Q: What does r²SCAN, from the Fermi surface give for iron palladium germanide (Fe₂PdGe) in P4/mmm?
A: The directionally averaged Drude plasma energy is 5.82 eV.

Task: estimate the r2SCAN result for HfRhGe in P-62m.
Answer: E_f -0.93 eV atom⁻¹

Task: estimate the PBEsol result for the Y-Th compound YTh₃ in P-6m2.
Answer: net spin moment 0.00 μB/atom

Task: estimate the r2SCAN result for cesium lithium niobium oxide (Cs₂LiNbO₄) in Cmc2₁.
Answer: E_f -2.46 eV atom⁻¹